DFT results

[HSE06 hybrid DFT] 4H-SiC, carbon self-interstitial next to fluorine at an interstitial site (Cᵢ–Fᵢ), 4H polytype, charge -2, spin 1/2, about Cs symmetry, nucleus: C with 1 C at 1.45 Å and 3 Si at 1.80 to 1.93 Å, part of the defect and with the most spin, mean of 2 alike: A(¹³C) principal value (smallest in magnitude) = -1.68 MHz, principal ¹³C hyperfine coupling constant of intermediate magnitude = -2.27 MHz, ¹³C hyperfine principal value Azz (largest in magnitude) = 84.8 MHz, core-polarization contribution to the ¹³C isotropic hyperfine coupling constant = -32.5 MHz
[r2SCAN meta-GGA] interstitial O in a stack of monoclinic HfO2(010) between TiN(001) electrodes, 6.4 Å from the electrode's outer plane at interface 1, in the monoclinic HfO2, 9.4×10¹³ per cm² (remark: one site in one model; the defect moves or rebonds away from this site; includes another atom's leaving its site; includes a wider rearrangement of the stack; a lone defect's would differ; only one void was searched; not checked against measurements): E^f at EF of the metal electrode, vs. O₂ molecules = -5.77 eV